{"compound": "C20H26CoF8N4O10", "space_group": "P-1", "system": "(001)-oriented surface, top layer a half-occupied layer of H, then 2 H (out of FH2), CH (out of CFH) and H, from the bulk band edges", "method": "HSE06 hybrid DFT", "CBM depth below vacuum [eV]": 1.28}
{"compound": "MnCl2·H2O", "space_group": "Pnma", "method": "r²SCAN+U+rVV10", "O–H nearest-neighbor distance [Å]": 0.97, "Mn–O nearest-neighbor distance [Å]": 2.10, "H–Cl nearest-neighbor distance [Å]": 2.23, "Mn–Cl nearest-neighbor distance [Å]": 2.51}
{"compound": "Cl2HfO6P2", "space_group": "P-3m1", "method": "r²SCAN+rVV10", "remark": "The exfoliation energy lies outside the usual range, so it may be wrong", "monolayer EA [eV]": 2.32, "single-layer thickness (outermost atoms, center to center) [Å]": 7.23, "layer strain upon isolation from the bulk [%]": -1.3, "basal spacing of the crystal [Å]": 6.61, "minimum interlayer atom–atom distance [Å]": 3.21}
{"compound": "Au3Bi4La3", "space_group": "I-43d", "system": "(110)-oriented surface, top layer 2 Bi, then LaAu, from the bulk band edges", "method": "HSE06 hybrid DFT", "ionisation energy [eV]": 4.86}